| Crystal | Symmetry | System | Method | Remark | Result |
|---|---|---|---|---|---|
| disilicon dinitride oxide | - | knocked-on oxygen atom, sinoite structure with c < b < a, coordination 2 Si, 200-atom supercell at 0 K, recoil ≈3° away from [100], 18° from the nearest bond vector, path missing the Si atom 1.6 Å ahead by 0.5 Å, one trajectory with a 35.7 eV recoil | r2SCAN molecular dynamics | - | distance of the struck atom from its site (at 312.06 fs) 2.73 Å; distance of the struck atom from its site (at 469.38 fs) 2.89 Å |
| hafnium dioxide | - | knocked-on hafnium atom, monoclinic baddeleyite, a < b < c, β = 99°, bonded to 7 O, 192-atom supercell at 0 K, recoil along [-1 -0.09 0.02], 47° from pointing at a bonded neighbour, impact parameter 0.8 Å to the O atom 3.5 Å ahead, single trajectory at 51.4 eV recoil energy | r2SCAN molecular dynamics | - | distance of the struck atom from its site (at 92.08 fs) 3.87 Å; distance of the struck atom from its site (at 137.9 fs) 3.94 Å; distance of the struck atom from its site (at 207.88 fs) 4.19 Å; distance of the struck atom from its site (at 308.63 fs) 4.62 Å; distance of the struck atom from its site (at 462.38 fs) 4.21 Å; distance of the struck atom from its site (at 694.87 fs) 4.51 Å |
| InGaZnO4 | - | recoiling O atom, layered, Ga/Zn-ordered structure, axes b < a < c, bonded to 1 Ga and 3 In, 182-atom cell at 0 K, kicked about 3° off [-100], 28° from pointing at a bonded neighbour, on a line that passes 1.1 Å from the In atom 2.0 Å ahead, one trajectory after a recoil of 22.6 eV | r2SCAN molecular dynamics | may be off, as a trajectory didn't conserve energy well | distance of the struck atom from its site (at 2.73 fs) 0.45 Å; distance of the struck atom from its site (at 4.09 fs) 0.66 Å; distance of the struck atom from its site (at 5.49 fs) 0.86 Å; distance of the struck atom from its site (at 8.55 fs) 1.20 Å; distance of the struck atom from its site (at 12.28 fs) 1.50 Å; distance of the struck atom from its site (at 18.81 fs) 2.03 Å |
| aluminium arsenide | F-43m | knocked-on aluminum atom, 10.9 eV transferred to an atom coordinated to 4 As, single event, 144 atoms per cell, 0 K, initial momentum along [-1 1 0.2], 43° off the direction to a bonded atom, Al lying 4.0 Å downrange at a lateral offset of 0.6 Å | r2SCAN molecular dynamics | - | distance of the struck atom from its site (at 407.23 fs) 4.64 Å |